{"compound": "γ-TiAl", "space_group": "P4/mmm", "system": "+3.6% shear strain between [001] and [110]", "method": "r²SCAN", "theoretical band-gap energy [eV]": 0.0, "observed": "unstrained TiAl (phase not stated): band gap = 0 eV (metallic, no gap)"}
{"compound": "As2BaMg2O8", "space_group": "R-3", "system": "external pressure of 6 GPa", "method": "HSE06", "theoretical band-gap energy [eV]": 5.8}
{"compound": "C2HfZr2", "space_group": "R-3m", "system": "using the HfTi2C2 cell parameters", "method": "HSE06", "theoretical band-gap energy [eV]": 0.0}
{"compound": "Al2PtRh", "space_group": "I-4m2", "system": "using the PtNiAl2 cell parameters", "method": "r²SCAN", "theoretical band-gap energy [eV]": 0.0}
{"compound": "PtSSe", "space_group": "P2/m", "method": "HSE06", "theoretical band-gap energy [eV]": 0.9}
{"compound": "paramontroseite O2V", "system": "ε_biax = +1% in the (001) plane", "method": "LDA", "theoretical band-gap energy [eV]": 0.0, "observed": "unstrained O2V (monoclinic): band gap = 0.6 eV (semiconducting phase, approximate value)"}
{"compound": "ZnS", "space_group": "P3m1", "system": "+3.6% shear strain between [0001] and [1-100]", "method": "evGW0@PBEsol", "theoretical band-gap energy [eV]": 3.5, "observed": "unstrained ZnS (zincblende, F-43m): band gap = 3.8 eV (direct)"}
{"compound": "TiV", "space_group": "Pm-3m", "method": "PBEsol+SOC", "remark": "not the ground state; doubtful", "theoretical band-gap energy [eV]": 0.0}
{"compound": "AgF6HfRb", "space_group": "P312", "method": "HSE06", "theoretical band-gap energy [eV]": 5.4}
{"compound": "BeMg4SSe4", "space_group": "R3m", "method": "DD-r2SCANH", "theoretical band-gap energy [eV]": 4.5}
{"compound": "Cd2O3Sr", "space_group": "Immm", "method": "DD-RSH-CAM", "theoretical band-gap energy [eV]": 2.2}
{"compound": "HfPtRuSb2Ti", "space_group": "Cc", "system": "ε_[010] = +1.6%, uniaxial", "method": "optB88-vdW", "theoretical band-gap energy [eV]": 1.0}